According to DFT-r2SCAN, rhombohedral Sc2Co3Ni in R-3m, rhombohedral has a V/N of 13.7 Å^3/atom.